Calculated properties

DFT-HSE06 gives the Pd interstitial in BiSbTe₃ in P2/m (an ordered alloy) (remark: a lower state may be missing; a further charge may be stable; this method missed its lab check) a single stable charge state of the dopant of 0.00 e.
DFT-HSE06 gives a defect pair of the H interstitial and substitutional Si on the Ga site in GaAs (in its lowest form at each charge) (remark: the pair may not be bound) a relaxation volume for q = +2, E_F at the VBM of 11.9 Å³, an Ω_rel for q = +2 with E_F at the conduction-band minimum of 49.7 Å³, a lower bound over defect orientations of the formation energy change per unit tensile biaxial strain in the (001) plane, charge +2, Fermi level at VBM of -77 meV/%, a maximum dE_f/dε over defect orientations for biaxial tensile strain in the (001) plane, q = +2, E_F at the VBM of -54 meV/%, a dE_f/dε for uniaxial stress ∥ [110] (ε > 0 in tension, q = +2, E_F = E_VBM, min. over orientations) of -57 meV/% and a maximum strain derivative of the defect formation energy over orientations, uniaxial tension along [110], charge state +2, Fermi level at the VBM of -16 meV/%.
r²SCAN ΔSCF predicts that an Al atom (bonded to 1 O at 1.85 Å and 6 Ti at 2.73 to 2.85 Å; bonded to the added O; 0.3 Å into the electrode from the electrode's outer plane) at interstitial O (1.2 Å outside the electrode's outer plane) in a stack of Ti₃AlC(001)/a-HfO₂/Ti₃AlC(001) MIM structure (remark: atoms' shifts narrowly missed their lab check; one small model of the interface; includes a wider rearrangement of the stack; the stack's own moments are left out; the frozen core made Al's shifts 12% off in test molecules) has an Al 2p CLS vs. the same atom with the defect absent of 0.65 eV.
DD-r²SCAN predicts that a defect pair of the F interstitial and substitutional Ge in Si (net spin 1 μB at charge 0 and 0 μB at charge -1, in a metastable form at charge -1) (remark: one charge is never the lowest (negative U); it has rearranged away from the named sites; the pair isn't bound at some charges; one charge would lose its carrier to a band; from an extrapolated curve; such barriers missed their lab check, and real ones can be far lower) has a classical barrier for hole capture at charge state -1 (configuration-coordinate diagram) of 1.70 eV.
r²SCAN+rVV10 gives polar orthorhombic (Pca21) HfO2 with Ca on 6.25% of the cation sites and W on 6.25% of the cation sites (stress-free, one quasi-random Hf28Ca2W2O64 cell) a Born effective charge Z* of Ca (average) of 2.57 e, a Born effective charge Z* of Hf (average) of 5.23 e, a Born effective charge Z* of W (average) of 6.62 e and a Born effective charge Z* of O (average) of -2.58 e.
HSEsol predicts that Sc on Al's site in alpha-Al2O3 in R-3c (in its lowest form at each charge) (remark: not checked against measurements) has a relaxation volume for q = -1, E_F at the VBM of 10.2 Å³ and an Ω_rel for q = -1 with E_F at the conduction-band minimum of 2.2 Å³.
PBEsol ΔSCF on r²SCAN+rVV10 geometries predicts that a Cl atom (in Cl4Ta; bonded to Ta; Cl-Ta 2.42 Å) of reacted TaCl5 (split into Cl4Ta (on O and Zn) and Cl (on Zn)) on hydroxyl-covered wurtzite-type ZnO(0001) bearing 5.6 bridge-bonded OH groups per square nanometer (coverage 0.92 per nm²) (remark: its lab check passed, but had no case like this; the slab has an unscreened polarization field; the slab's own field lowers the top's lines by roughly 0.2 eV against the substrate's; other products may be lower) has a binding energy E_b of the chlorine 2p3/2 level with respect to the vacuum level of the surface without adsorbates (calibrated to one measured line) of 201.29 eV.
a mean-field microkinetic model on rev-vdW-DF2 (worse than guessing on published processes) gives the (EtCp)Ir(CHD)/O₃/H₂ thermal ALD process for Ir on Ir(100) (doses: 10 Pa for 2 s then 100 Pa for 10 s then 100 Pa for 10 s, with 5 s purges, chd: 1,3-cyclohexadiene) (remark: this model missed its lab check; the model has no sink for the precursor's carbon, so any that stays limits growth; the precursor may go on decomposing, so the real window may end far lower; the film may be impure; by-products leave only because the model's crowding weakens their binding) a minimum ALD-window substrate temperature (50–400 °C scanned) of 50 °C.
DFT-r2SCAN predicts that a Zn atom (bonded to 5 O; 2.53 Å from the defect) at interstitial H (charge +1; as a hydroxyl; nearest metals Zn at 2.4 Å, Zn at 2.5 Å, Zn at 2.6 Å, Zn at 2.7 Å and In at 2.7 Å) in amorphous InZnO_x (In/Zn = 1/2) (remark: not checked against measurements; a learned potential made the glass; without the cell's charged background, about 0.2 eV higher per unit of positive charge; with the core hole its sign may differ) has a Zn 1s binding energy shift in the initial-state approximation, relative to the Zn mean in the pristine film of -0.02 eV and a Zn 1s binding energy shift in the initial-state approximation, relative to the same atom without the defect of 0.14 eV.
DFT-HSE06 predicts that a defect pair of substitutional Ga on the Mg site and substitutional Ga on the Mg site in MgO (charge +1, spin 1/2, about C2v symmetry, nucleus: O with 5 Mg at 2.08 to 2.12 Å and 1 Ga at 2.16 Å, 2.16 Å from the atom with the most spin, mean of 2 alike) (remark: this charge is never the stable one) has an isotropic part of the ¹⁷O hyperfine tensor of -124 MHz, an anisotropic ¹⁷O hyperfine coupling constant b (A∥ = a + 2b) of -10.7 MHz, an electric quadrupole interaction constant eQV_zz/h of O-17 of -1.28 MHz, an electric field gradient asymmetry parameter of 0.01, a Voronoi spin population of the atom of 0.075 electrons and an atomic s spin population ρ_s (PAW sphere) of 0.013 electrons.
r²SCAN on HSE06 geometries gives substitutional La on the Hf site in baddeleyite-type HfO₂ (charge +2, spin 3/2, about C1 symmetry, nucleus: O with 1 O at 2.09 Å and 4 Hf at 2.20 to 2.45 Å, 8.04 Å from the atom with the most spin) (remark: a lower, rearranged state exists; in a test radical the isotropic part was over 25% off the all-electron value) an isotropic part of the ¹⁷O hyperfine tensor of -31.0 MHz and an anisotropic ¹⁷O hyperfine coupling constant b (A∥ = a + 2b) of -23.1 MHz.
HSE06 band edges on the r²SCAN+rVV10 line-up predicts that a shorted capacitor of polar (Pca21) Hf0.5Zr0.5O2 (111) between Ru(0001) electrodes (6 cation planes thick, ordered alloy, hcp Ru strained to fit the film, abrupt single-domain model, polarization counted from cubic fluorite, with Hf in place of all the outermost cations at its top interface, polarized away from the top interface) (remark: this method missed its lab check) has an electron SBH at the interface on the tail side of the polarization vector of 2.18 eV, an electron injection barrier at the electrode to which the polarization points of 2.46 eV, a hole SBH at the interface on the tail side of the polarization vector of 3.57 eV and a Schottky barrier for holes Φ_Bp (P toward the contact) of 3.28 eV.